amorphous SiO2 with 4.1 OH per nm², reaction [C2H3O2]* + Ru(acac)3 → acac* + [C2H3O2]Ru(acac)2 (Ru(acac)3 = tris(acetylacetonato)ruthenium) at a full inhibitor layer of acetic acid (bound by AcOH + OH* → C2H3O2* + H2O; 3.4 per nm²), 1.45 nm² cell by r²SCAN+rVV10 (remark: not checked against measurements; crowded by its periodic images; from a constrained structure, not a true saddle; one patch of a glass that a learned potential made; the slab has a lower form) => activation barrier from the adsorbed state 2.36 eV
gaseous ZnEt2(NH3), name: amminediethylzinc by ωB97X-D3(BJ) => Zn(center)–C(ligand) distance 1.985 Å, zinc–nitrogen distance 2.323 Å, angle between two Zn–C bonds 157 degrees, C-Zn-N bond angle 102 degrees